Si-doped tetragonal Hf0.5Zr0.5O2 (P42/nmc) with 6.25% of the cation sites substituted, Hf15Zr15Si2O64 SQS supercell, one configuration, matched to the polar phase's (111) plane at +2% biaxial strain, own lowest-energy orientation
functional: GGA-PBEsol
remark: the same calculation in r2SCAN+rVV10 missed its lab check; the tetragonal cell is distorted, and is tetragonal only on average
energy relative to the monoclinic film: -27.0 meV per formula unit